Simulation summary

Compound, Symmetry, Case, experiment, Method, Result
KO₃Br, #160, -, formation enthalpy = -360.2 kJ/mol (298 K), PBEsol+D3(BJ), formation energy from the elements -0.76 eV atom⁻¹
TiPtSn, #216, keeping the TiPtGe lattice, -, GW (G0W0@PBE), "theoretical direct gap E_g,dir 2.201 eV"
Al₂BP₃, #119, -, -, HSE06@PBE, "theoretical direct gap E_g,dir 1.809 eV"
NaCl-type BaTe, -, -, -, PET-OMAD-S (machine-learned potential), shear modulus (VRH average) 15.68 GPa; E_VRH 40.08 GPa; single-crystal elastic constant C11 72.89 GPa; single-crystal elastic constant C12 8.63 GPa; single-crystal elastic constant C44 9.27 GPa; Poisson's ratio (Hill) 0.278